Calculated properties

r2SCAN+rVV10 run on rhombohedral Bi₂Te₂Se(0001) with a HfO₂(010) [Pbca] overlayer finished: separation work = 0.368 J/m2, shortest interatomic distance across the interface = 2.91 Å, interface dipole (ID) = 0.620 eV
r2SCAN+rVV10 run on monoclinic InGa₃N₄(010) [wurtzite (11-20)] with a tetragonal MoSi₂(110) overlayer (remark: this method failed a lab check: work of separation) finished: separation work = 1.91 J/m2